{"formula": "Al-doped (11-24)[1-100] symmetric tilt grain boundary in hcp Ru", "case": "substituting for Ru, 3.1 solute atoms per nm²", "xc": "r2SCAN + Landauer transport", "remark": "this method missed its lab check on pure metals' clean boundaries; may not be converged", "solute-induced increase in specific grain boundary resistance [fΩ m²]": 0.192, "RA product [fΩ m²]": 0.935, "mean probability of electron backscattering at the interface [%]": 62.2, "area-normalised Landauer conductance, G/A [×10¹⁵ S/m²]": 0.6654}
{"formula": "a-InZnO (In:Zn = 1:2)", "case": "O atom (bonded to 2 In and 2 Zn at 1.90 to 2.09 Å), defect-free, quenched sample 2", "xc": "r2SCAN with semicore states", "remark": "such values missed their lab check; a learned potential made the glass", "electric quadrupole coupling constant C_Q of the O-17 nucleus [MHz]": 2.26}
{"formula": "Langmuir–Hinshelwood step acac(ad) + O(ad) → CH3C(O)CC(CH3)O(ad) + OH(ad) on Mo(110)", "case": "acac: acetylacetonate", "xc": "harmonic transition-state theory on r2SCAN+rVV10//rev-vdW-DF2", "remark": "the same calculation in rev-vdW-DF2 missed its lab check on barriers", "log10(kf/s⁻¹) at 200 °C, per site at unit coverages": -2.0, "log10(kf/s⁻¹) at 300 °C, per site at unit coverages": 0.7, "log10(kf/s⁻¹) at 400 °C, per site at unit coverages": 2.5, "common logarithm of the rate constant of the back reaction in s⁻¹ per site, at 300 °C and unit coverages": 5.4}
{"formula": "Cu2O(100) slab with 5.6 bridge-bonded OH per nm² (native Cu oxide model)", "case": "inhibitor layer of butanal (bound by butanal → C4H8O*), 1.43 nm² cell", "xc": "HSE06-D3(BJ)//r2SCAN+rVV10", "remark": "r2SCAN+rVV10 missed its lab check on layers' densities and losses; sensitive to the site; this layer may not form", "ΔE_rxn per added molecule, 4.2 → 4.9 nm⁻² [eV]": -0.17, "ΔE_rxn per added molecule, 4.9 → 5.6 nm⁻² [eV]": 0.23}
{"formula": "a-HfO2 (6.7 OH/nm²)", "case": "surface Hf atom (bonded to 5 O, and to F of the adsorbate; 1.3 Å below the adsorbate-free surface's top heavy atom) beside reacted F2 (split into 2 × F (on Hf)), coverage 0.84 per nm²", "xc": "PBEsol ΔSCF on r2SCAN+rVV10 geometries", "remark": "its lab check passed, but had no case like this; one small patch, and a learned potential made the glass; its calibration, in a metal, may not carry over; other products may be lower; less sure for a transition metal in a compound", "Hf 4f7/2 core-electron binding energy (CEBE) from the adsorbate-free substrate's vacuum level on a scale anchored to one measured line [eV]": 21.00}
{"formula": "free pair of neutral ruthenium and indium atoms", "case": "lowest electronic state found, spin-unrestricted", "xc": "scalar-relativistic PBE0", "remark": "unlike r2SCAN's", "number of excess majority-spin electrons at a distance of 1.8 Å": 1}
{"formula": "ferroelectric LiTaO3", "sg": "R3c", "case": "interstitial P", "xc": "r2SCAN with HSE06 band edges", "remark": "a lower state may be missing", "highest stable charge state [e]": 5, "lower limit of the stable charge states [e]": -3}
{"formula": "orthorhombic Al2Ti", "sg": "Cmmm, No. 65", "case": "Ti vacancy, with the a axis shorter than b", "xc": "PBEsol + dilute-defect thermodynamics with r2SCAN vibrations", "remark": "the same calculation in r2SCAN missed its lab check on diffusion in compounds", "base-10 logarithm of the equilibrium number of defects per lattice site at 400 °C in the stoichiometric compound": -10.5, "log10 ceq (per lattice site) at 400 °C, Al-rich by 0.2 at.%": -6.9, "log10 ceq (per lattice site) at 400 °C, Ti-rich by 0.2 at.%": -14.2}
{"formula": "sinoite (Si2N2O)", "case": "Ti atom occupying a Si lattice site, charge -1, spin 1/2, about C1 symmetry, nucleus: Si with 1 O at 1.63 Å and 3 N at 1.67 to 1.74 Å, 3.01 Å from the atom with the most spin", "xc": "r2SCAN on HSE06 geometries", "spin density integrated over the atom's Voronoi cell [electrons]": 0.011}
{"formula": "adsorbate-free GaN(10-10)", "case": "reaction GeH4(g) → GeH3* + H* (dissociative adsorption; GeH3 goes to the N atom and H to the Ga atom) at two bonded surface atoms (bare Ga and bare N), 1.32 nm² cell", "xc": "r2SCAN+rVV10", "R(Ge-N) in the transition-state geometry, new bond [Å]": 2.36, "R(H-Ga) in the transition-state geometry, new bond [Å]": 1.74, "R(Ge-H) in the transition-state geometry, bond broken [Å]": 1.73, "lower bound on the imaginary frequency of the transition state [1/cm]": 173}
{"formula": "bare (111) face of copper", "case": "reaction C2H3O2* + H2 → AcOH + H* at a full inhibitor layer of acetic acid (bound by AcOH → C2H3O2* + ½ H2; 6.7 per nm²), 1.48 nm² cell, gas at 10 Pa", "xc": "transition-state theory on r2SCAN+rVV10", "remark": "this method missed its lab check on layers' densities and losses; a higher saddle may lie on the way; other bonds change too", "common logarithm of the net per-site reaction rate in s⁻¹ at 150 °C, competition from other reactions ignored": -6.0, "common logarithm of the net per-site reaction rate in s⁻¹ at 250 °C, competition from other reactions ignored": -4.4, "common logarithm of the net per-site reaction rate in s⁻¹ at 350 °C, competition from other reactions ignored": -3.3, "common logarithm of the net per-site reaction rate in s⁻¹ at 450 °C, competition from other reactions ignored": -2.4}
{"formula": "4H-SiC", "sg": "P63mc", "case": "Ta on C's site, on the 2a site with 4 Si neighbours at a mean 1.89 Å", "xc": "r2SCAN with HSE06 band edges + a polaron self-interaction correction", "remark": "spin-orbit coupling matters here, and is left out; less sure for a partly filled d or f shell; the host's gap may be too narrow", "(+/0) level relative to the valence band maximum [eV]": 2.36, "donor ionization energy (+/0) [eV]": 0.78}